crystal; symmetry; case; method; remark; result; measured
tetragonal CoIrLu2; P4/mmm, no. 123; -; r2SCAN+SOC; -; "DOS near E_F (about ±0.2 eV) 0.374 states/eV per atom; largest atomic spin magnetic moment 1.317 μ_B; highest atom-resolved orbital moment m_L in absolute value 0.037 μ_B"; -
tetragonal IrMn3; I4/mmm, no. 139; -1.2% isotropic strain within the (001) plane; r²SCAN; doubtful; "DOS near E_F (about ±0.2 eV) 0.868 states/eV per atom; near-E_F spin polarization 32.50 %; largest atomic spin magnetic moment 2.830 μ_B"; unstrained IrMn3 (phase not stated): ordered moment 2.6 μB (for Mn)
rhombohedral Ni3Mn3Fe; R3m, no. 160; under uniaxial strain of -1.6% in the [0001] direction; v2-sregTM; -; DOS near E_F (about ±0.2 eV) 1.478 states/eV per atom; -
tetragonal Ga2MoTi2; P4/mbm, no. 127; -; PBEsol+SOC; -; DOS near E_F (about ±0.2 eV) 0.667 states/eV per atom; -
hexagonal SnTe2; P6_3mc, no. 186; -; HSE06+D3(BJ); doubtful; DOS near E_F (about ±0.2 eV) 0.211 states/eV per atom; -
tetragonal Al2PtNi; P4/mmm, no. 123; applied [100]–[001] shear of +1.5%; vdW-DF2; -; "DOS near E_F (about ±0.2 eV) 0.430 states/eV per atom; average v_F 6.669 10⁵ m/s; E_strained − E_unstrained 0.688 meV/atom; shear stress 1.027 GPa"; -
Ag3PTe4; P-43m; -; r²SCAN; -; DOS near E_F (about ±0.2 eV) 0.435 states/eV per atom; -
monoclinic Ti2Zr2B3; C2/m, no. 12; keeping the Zr2Ti2C3 lattice; GGA-PBEsol; -; DOS near E_F (about ±0.2 eV) 0.765 states/eV per atom; -
ScBi2S4; R-3m; on the lattice of ScBi2Se4; r²SCAN; doubtful: a control may not isolate what it is meant to, or may not be quite as described; DOS near E_F (about ±0.2 eV) 0.719 states/eV per atom; -
rhombohedral In2NSb; R3m, no. 160; applied [0001]–[11-20] shear of +4.5%; r²SCAN; -; "DOS near E_F (about ±0.2 eV) 0.277 states/eV per atom; average v_F 5.072 10⁵ m/s; E_strained − E_unstrained 2.203 meV/atom; shear stress 0.649 GPa"; -
Sn3Bi; I-42d; -; GGA-PBEsol; -; DOS near E_F (about ±0.2 eV) 0.498 states/eV per atom; -
orthorhombic CoYGe2; Cmcm, no. 63; -; rMS-RPBEl; -; DOS near E_F (about ±0.2 eV) 0.456 states/eV per atom; -